Computed values

[DFT (r2SCAN)] Ra₂Sc₂O₅ (Pbam, #55): shear modulus of elasticity = 54 GPa, Young's modulus = 139 GPa